Computed values

Compound  Space group  Case  Theory  Remark  Result  expt.
Zn3BaS4  P3121, No. 152  (10-14) facet  r2SCAN+rVV10  -  surface formation energy 0.72 J m⁻²  -
LaAgAlTaO6  F-43m  -  DFT (r2SCAN)  -  shear modulus μ 102 GPa; elastic modulus 262 GPa  -
BiBa3O5  Pmn21, No. 31  -  r2SCAN+rVV10  -  shear modulus μ 30 GPa; elastic modulus 78 GPa  -
Sn12RaTe13  R-3, No. 148  -  r2SCAN+rVV10  -  shear modulus μ 24 GPa; elastic modulus 61 GPa  -
rubidium disilicate  Ibam, No. 72  -  DFT (r2SCAN)  -  ΔEf -2.67 eV per atom  Rb2Si2O5 (phase not stated): formation enthalpy -589.3 kcal/mol (298 K)
orthorhombic perovskite HgKF3  -  (121) facet  DFT (r2SCAN)  -  surface formation energy 0.31 J m⁻²  -
BiPd2Te2  P63/mmc  -  DFT (r2SCAN)  -  ΔEf -0.33 eV per atom  -
Zn9InC10N20  P1, No. 1  (010) facet  DFT (r2SCAN)  may be polar  surface formation energy 0.68 J m⁻²  -
In2Zr  I41/amd, No. 141  -  DFT (r2SCAN)  -  calculated bandgap energy 0.00 eV  -
Th8GeSi7  Cm, No. 8  -  DFT (r2SCAN)  -  magnetic moment per atom 0.00 Bohr magnetons per atom  -
OsCo2Ge2As4  P21/c, No. 14  (100) facet, slab: large  the study of adsorption in BEEF-vdW (on RPBE's structures)  -  σ_BEEF-vdW(ΔE_ads(H)) 0.11 eV; σ_BEEF-vdW(ΔE_ads(S)) 0.09 eV; BEEF-vdW ensemble uncertainty in the adsorption energy difference between H and S 0.12 eV  -
V7La24BO48  Pm, No. 6  -  hybrid DFT (HSE06)  the magnetic order is undecided  largest atom-resolved magnetic moment 1.44 μB; net magnetization 0.13 T; energy change from FM to the most stable non-FM ordering 0.0 meV per magnetic atom  -